* N2 O1 Si2 [Cmc21, orthorhombic], P incorporated on the Si sublattice neighboring B incorporated on the Si sublattice (PSi–BSi), ground-state configuration in each charge state: hybrid DFT (HSE06) (remark: it may have changed its form; not checked against measurements) strain-induced shift in formation energy under -2% in-plane biaxial strain on (001), charge state q = 0 -151 meV
* 4H-SiC, vacant C site neighboring Ge incorporated on the Si sublattice (VC–GeSi), ground-state configuration in each charge state: hybrid DFT (HSE06) (remark: it may have changed its form; not checked against measurements) change in defect formation energy at -2% biaxial strain in the (001) plane for charge state +1, with the Fermi level at the VBM -99 meV